Computed values

a photovoltaic cell's simulation (drift-diffusion, with HSE06's gap and AMSET on r2SCAN's bands) predicts that tetragonal Bi₂Sr₄Te (#122) (light: sun, lifetime: 1, gap: HSE06, bands: semilocal) has a solar-to-electric conversion efficiency of 12.7 %, an open-circuit photovoltage under sunlight of 0.50 V, a short-circuit current per unit incident power under solar illumination of 363 mA/W and a J–V curve fill factor under solar irradiation of 71 %.

DFT (r2SCAN) predicts that Sc2Re (P-3m1) has a formation energy from the elements of -0.14 eV per atom.

DFT (r2SCAN) predicts that monoclinic ScZnO₂ (#10) has a mass per unit volume of 3.85 g/cm^3 and a cohesive energy per atom of 5.37 eV per atom.

hybrid DFT (HSE06) predicts that orthorhombic TiFe₂K₂O₆ (#20) has a maximum atomic magnetic moment μ_max of 3.69 Bohr magnetons, a saturation magnetic polarisation Js of 0.00 T and a ferromagnetic stabilization energy relative to the lowest competing magnetic order of -285 meV per magnetic atom.